Simulation summary

ordered CdSe<sub>0.5</sub>Te<sub>0.5</sub>(11-20) surface (space group P3m1), slab thickness = 11.3 Å by WC → ionization potential 5.24 eV
cubic SrF2 (space group Fm-3m), (111) surface, 10.1 Å film by rSCAN → ionization potential 8.15 eV [experiment: SrF2 (Fm-3m): ionisation energy 10.96 eV (printed as work function, Fermi energy plus half the gap)]
ordered In<sub>0.5</sub>Al<sub>0.5</sub>N(010) surface (space group Pmc2<sub>1</sub>), slab thickness = 17.4 Å by PBE0@PBE → ionization potential 6.34 eV
Mg<sub>2</sub>CdO<sub>3</sub>(010) surface (space group Immm), slab thickness = 8.9 Å by HSE06@PBE → ionization potential 6.15 eV